## TiAu2 (I4/mmm, #139), (101) surface, top layer Au, then Au
r2SCAN meta-GGA results
work function φ: 4.56 eV

## Zr5Pb3Se (P6_3/mcm, #193), (10-10) surface, top layer ZrPbSe, then Zr
r2SCAN meta-GGA results
work function φ: 4.10 eV